| Crystal | Space group | Case | Method | Substitution energy [eV] |
|---|---|---|---|---|
| HgLa | #123 | Ga atom occupying a Hg lattice site (Ga_Hg), +3% biaxial strain in the (001) plane, 1/16 doping | r²SCAN | -0.14 |